Calculated properties

Within DFT-PBE, NaSmTe2 (space group Fd-3m) is found to have an E_f of -1.3 eV/atom.

PbBi6Te10 (space group R-3m) was studied in r2SCAN+rVV10, where its E_f equals -0.3 eV/atom. In the lab, it shows a formation enthalpy of -333 kJ/mol (298 K).

ZrI2 (space group Pnma) was studied in r2SCAN+rVV10, where its E_f equals -1.0 eV/atom. When ZrI2 (phase not stated) is measured, the formation enthalpy is -259.41 kJ/mol (298 K).

Within DFT (r2SCAN), double perovskite Ca2GaTaO6 is found to have an E_f of -3.0 eV/atom.

Within DFT (r2SCAN), rhombohedral KIO3 is found to have an E_f of -1.0 eV/atom. Measurements on KIO3 (P1) find a formation enthalpy of -508.2 kJ/mol (298 K).

ThRu (space group Pnma) was studied in DFT (r2SCAN), where its E_f equals -0.5 eV/atom. In experiments on ThRu (orthorhombic, Cmcm), the formation enthalpy is -0.6312 eV/atom (298 K).

AuCl2 (space group C2/c) (spin-paired calculation) was studied in r2SCAN+D4, where its E_f equals -0.4 eV/atom.

La2IrAu (space group P2_1/m) was studied in DFT (r2SCAN), where its E_f equals -0.9 eV/atom.

K2PaF7 (space group C2/c) was studied in r2SCAN+rVV10, where its E_f equals -3.8 eV/atom.

Within r2SCAN+rVV10, CuCrS2 (space group R3m) is found to have an E_f of -0.8 eV/atom.

orthorhombic PrNiO3 was studied in r2SCAN+U, where its E_f equals -2.4 eV/atom.

CuMnSeI (space group P4/nmm) was studied in DFT (r2SCAN), where its E_f equals -0.5 eV/atom.

Within DFT (r2SCAN), La2Mn2AlGe3 (space group I-4m2) is found to have an E_f of -0.7 eV/atom.

Within DFT-PBE, Nb3IrB4 (space group Pmmm) is found to have an E_f of -0.7 eV/atom.

Within r2SCAN+U, Li3FeO4 (space group C2/c) is found to have an E_f of -1.8 eV/atom.

Within DFT (r2SCAN), Ba4CaGaBi2 (space group I4/mcm) (spin-paired calculation) is found to have an E_f of -0.9 eV/atom.